Crystal  Space group  Theory  Result
SnICl  P21/c, no. 14  r2SCAN+rVV10  lowest optical phonon frequency at Γ 27 cm^-1; maximum phonon frequency ω_max at Γ (with NAC) 264 cm^-1; minimum eigenvalue of the static dielectric tensor 17.67
AuPO3  C2221, no. 20  r2SCAN+rVV10  lowest optical phonon frequency at Γ 61 cm^-1; maximum phonon frequency ω_max at Γ (with NAC) 1214 cm^-1